Simulation summary

TiAlC2 (P-6m2) | r2SCAN | resistivity from phonons at 300 K (in the basal plane) 84.73 μΩ cm | resistivity from phonons at 300 K (along c) 25.17 μΩ cm | electron-phonon coupling constant λ 1.055 | electrons' mean free path at 300 K 2.100 nm
Ta2SiP3 (P-4m2, tetragonal), in the unit cell of Hf2SiP3 | PBEsol | resistivity from phonons at 300 K (in the basal plane) 38.31 μΩ cm | resistivity from phonons at 300 K (along c) 124.9 μΩ cm | electron-phonon coupling constant λ 0.515 | electrons' mean free path at 300 K 4.840 nm
Sc2SeTe (P6_3/mmc, hexagonal) | r2SCAN | resistivity from phonons at 300 K (in the basal plane) 52.24 μΩ cm | resistivity from phonons at 300 K (along c) 25.95 μΩ cm | electron-phonon coupling constant λ 0.310 | electrons' mean free path at 300 K 6.210 nm
Rh5Sn (R32, rhombohedral) | r2SCAN | resistivity from phonons at 300 K (in the basal plane) 73.43 μΩ cm | resistivity from phonons at 300 K (along c) 72.51 μΩ cm | electron-phonon coupling constant λ 0.621 | electrons' mean free path at 300 K 1.730 nm
SrGa2 (P63/mmc) | PBEsol (remark: doubtful) | resistivity from phonons at 300 K (in the basal plane) 40.48 μΩ cm
ZrTi5C6 (P4/mmm, tetragonal) | r2SCAN | resistivity from phonons at 300 K (in the basal plane) 19.23 μΩ cm | resistivity from phonons at 300 K (along c) 18.15 μΩ cm | electron-phonon coupling constant λ 0.223 | electrons' mean free path at 300 K 17.51 nm
HfNi6Ge (P-6m2) | r2SCAN | resistivity from phonons at 300 K (in the basal plane) 54.59 μΩ cm | resistivity from phonons at 300 K (along c) 15.22 μΩ cm | electron-phonon coupling constant λ 0.205 | electrons' mean free path at 300 K 6.390 nm
Hf4PtPd (P4/mmm, tetragonal) | r2SCAN | resistivity from phonons at 300 K (in the basal plane) 15.21 μΩ cm | resistivity from phonons at 300 K (along c) 21.39 μΩ cm | electron-phonon coupling constant λ 0.353 | electrons' mean free path at 300 K 8.191 nm
MgLaPdAg (R3m, rhombohedral) | r2SCAN | resistivity from phonons at 300 K (in the basal plane) 17.70 μΩ cm | resistivity from phonons at 300 K (along c) 46.14 μΩ cm | electron-phonon coupling constant λ 0.407 | electrons' mean free path at 300 K 7.336 nm
Y3Au2CuAl3 (P-62m, hexagonal) | r2SCAN | resistivity from phonons at 300 K (in the basal plane) 42.59 μΩ cm | resistivity from phonons at 300 K (along c) 14.46 μΩ cm | electron-phonon coupling constant λ 0.283 | electrons' mean free path at 300 K 8.086 nm
LaCu2Ge2 (I4/mmm, tetragonal) | PBEsol | resistivity from phonons at 300 K (in the basal plane) 15.20 μΩ cm | resistivity from phonons at 300 K (along c) 12.25 μΩ cm | electron-phonon coupling constant λ 0.309 | electrons' mean free path at 300 K 11.81 nm
Pd5Ag2Cu (I4/mmm, tetragonal) | r2SCAN | resistivity from phonons at 300 K (in the basal plane) 4.686 μΩ cm | resistivity from phonons at 300 K (along c) 5.690 μΩ cm | electron-phonon coupling constant λ 0.179 | electrons' mean free path at 300 K 22.51 nm
Hf2Ti2CN3 (P-3m1, trigonal), in the unit cell of Hf2Zr2CN3 | PBEsol | resistivity from phonons at 300 K (in the basal plane) 67.69 μΩ cm | resistivity from phonons at 300 K (along c) 25.08 μΩ cm | electron-phonon coupling constant λ 0.610 | electrons' mean free path at 300 K 3.611 nm
hcp magnesium | PBEsol | resistivity from phonons at 300 K (in the basal plane) 3.986 μΩ cm | resistivity from phonons at 300 K (along c) 3.538 μΩ cm | electron-phonon coupling constant λ 0.242 | electrons' mean free path at 300 K 25.86 nm [expt.: resistivity = 4.5 μΩ cm (hexagonal, single crystal, in the basal plane, 298 K), resistivity = 3.94 μΩ cm (single crystal, along c, 300 K), electron–phonon coupling constant = 0.35]
Ni2GaAl (P6_3/mmc, hexagonal) | r2SCAN | resistivity from phonons at 300 K (in the basal plane) 5.873 μΩ cm | resistivity from phonons at 300 K (along c) 10.57 μΩ cm | electron-phonon coupling constant λ 0.224 | electrons' mean free path at 300 K 13.61 nm
ZrInGa2 (I-4m2, tetragonal), in the unit cell of ZrInAl2 | PBEsol | resistivity from phonons at 300 K (in the basal plane) 13.23 μΩ cm | resistivity from phonons at 300 K (along c) 13.77 μΩ cm | electron-phonon coupling constant λ 0.254 | electrons' mean free path at 300 K 12.73 nm